First-principles data

aqueous cleavage of the Si-N bond of Si(OSiH3)2(NH2)-NHSiH3 (a cluster model of silicon oxynitride) by HO2⁻ (keeping its O-O bond), 3 additional explicit water molecules, 1 M etchant, associative mechanism by r2SCAN-D4/SMD//B3LYP-D4 (remark: this method missed its lab check) -> Gibbs free energy of the reactant complex relative to the separated reactants at 25 °C 13.0 kJ mol⁻¹, Gibbs free energy of the first intermediate (adduct) relative to the separated reactants at 25 °C 0.3 kJ mol⁻¹, relative Gibbs energy of TS2 (hydrogen transfer, 25 °C, separated reactants as zero) 14.7 kJ mol⁻¹, G(INT2, adduct) − G(separated reactants) at 25 °C 19.1 kJ mol⁻¹, ΔG‡ for Si-N bond cleavage via TS3 measured from the separated reactants at 25 °C 33.3 kJ mol⁻¹, Gibbs energy ΔG of the post-reactive complex relative to the reactants at infinite separation (25 °C) -26.3 kJ mol⁻¹
bare bixbyite In2O3(111), surface O atom (bonded to O and 2 In; 0.2 Å below the adsorbate-free surface's top heavy atom) beside reacted F2 (split into 2 × F (on In)), coverage 0.56 per nm² by r2SCAN on r2SCAN+rVV10 geometries (remark: other products may be lower; less sure, as electrons probably drifted into a level that the hole pulls down) -> QTAIM charge of O in the presence of the core hole, including the hole's charge -0.39 e
bare CoSi2(111), ending in a Si-Co-Si trilayer, F atom (in FS; bonded to S) of reacted SF4 (split into FS (on Co and Si) and 3 × F (on Si)), coverage 0.91 per nm² by PBEsol ΔSCF on r2SCAN+rVV10 geometries (remark: not checked against measurements; other products may be lower) -> ΔE_B(F 1s) + Φ(adsorbate-free surface), relative to the average over 4 F bonded to S in gaseous SF₄ -4.29 eV
WF₆ on the clean W-terminated WC(0001) surface, non-dissociative adsorption, θ = 1.14 nm⁻² by r2SCAN+rVV10 (remark: at best metastable, as a reacted form is lower in r2SCAN+rVV10) -> shortest F-W bond length between adsorbate and surface 2.10 Å, largest change in W-F bond length on adsorption 0.178 Å
interstitial F at the metastable form of the coincidence interface of C54 TiSi2(001) with N-terminated TiN(111), preferred site, 1 solute/1.38 nm², 7:19 surface cells, twisted by 4.2°, TiN strained by -3.1% and -3.6% in plane, shortest axis a and longest c by r2SCAN (remark: an idealized interface, with no sites tried inside the TiN; the clean interface may be only metastable) -> closest F-Si separation at the solute atom 1.70 Å, closest F-Ti separation at the solute atom 2.22 Å, F solute charge from Bader analysis -0.92 e, fluorine solute atomic volume from Voronoi analysis 13.2 Å^3
Al(C₂H₅)₃F* + RuF₄* → Al(C₂H₅)₂F* + Ru(C₂H₅)F₄* on RuAl(110) (Al/Ru termination) by harmonic transition-state theory on rev-vdW-DF2 (remark: this method missed its lab check on barriers; the barrier may be far too high, as the path may not begin at the reactant's lowest pose; the path's real top is probably higher; only an estimate, as no saddle converged; further bonds break past the saddle) -> log₁₀(k_−1/s⁻¹), reverse step, per site with θ = 1 for each reacting adsorbate, T = 300 °C -5.0
amorphous InGaZnO4, reaction Zn-O + CH3OH → Zn-OCH3 + H-O of one molecule with one Zn-O bond, at one 1.97 Å bond picked for a low transition state, with the attacked Zn bonded to 4 O, and the leaving O to 2 Zn and 2 In at angles of 84°, 113° and 166° to the bond by r2SCAN+rVV10 (remark: not checked against measurements; a learned potential made the glass; other bonds change too; the search is unsure in glasses with a metal) -> pre-reactive complex energy relative to the separated reactants (free molecule and empty glass) 0.75 eV
interstitial C near the interface of nitrided SiO2 on 4H-SiC(11-20), 2.3 Å into the 4H-SiC from interface 2, bonded to 1 C + 1 N + 1 Si at charge +2, bonded to 4 Si at charge -1 by HSE06 (remark: one site in one model; the defect moves or rebonds away from this site; its depth differs with its charge) -> total spin magnetic moment (q = -1) 1 μB, shortest bond distance from the C atom, to a neighbouring Si, charge state -1 1.861 Å, intrinsic atomic orbital charge, C atom, q = -1 -1.10 e, Hirshfeld spin population of the most spin-polarized atom, C, charge state -1 0.34 μB
gas-phase insertion reaction of SiHCl with Ta(CH₃)₃Cl₂ giving Ta(SiHClCH₃)(CH₃)₂Cl₂ by r2SCAN-D4//ωB97X-D3(BJ) (remark: the same calculation in ωB97M-V missed its lab check on transition metals' reaction enthalpies) -> molar reaction enthalpy Δ_rH at T = 298 K -220.0 kJ mol⁻¹
amorphous phase of In-Ga-Zn-O with 1:3:6 cation stoichiometry, O atom (bonded to 2 Ga and 1 Zn; 3.39 Å from the defect) at interstitial H (charge +1; as a hydroxyl; nearest metals Ga at 2.5 Å, Zn at 2.6 Å, In at 3.0 Å, Zn at 3.0 Å and Zn at 3.1 Å) by r2SCAN (remark: such values missed their lab check; a learned potential made the glass) -> ¹⁷O quadrupole coupling constant (C_Q) 5.40 MHz, asymmetry parameter of the nuclear quadrupole interaction 0.75
wurtzite CdS (P63mc) with Cl on 2.78% of the S sites (5.5×10²⁰ cm⁻³), periodic array of neutral dopants, at the undoped r2SCAN+rVV10 lattice, no spin-orbit coupling by TASK on r2SCAN geometries (remark: not checked against measurements) -> E_F − E_C (rigid-band approximation, undoped host at the same electron concentration) 0.822 eV, rigid-band density of states at the Fermi level of the undoped host at the same electron concentration 1.3e+21 per eV per cm³
baddeleyite (ZrO₂), Sc substituting for Zr paired with a missing O atom, charge +2, spin 1/2, on the O site with 3 Zr at a mean 2.09 Å, about C1 symmetry, nucleus: Zr with 7 O at 2.04 to 2.28 Å, 4.66 Å from the atom with the most spin by r2SCAN on HSE06 geometries (remark: the isotropic part is numerically unsure by about 3 MHz; the isotropic part lacks core polarization; in a test radical the isotropic part was over 25% off the all-electron value) -> a_iso(⁹¹Zr) -3.44 MHz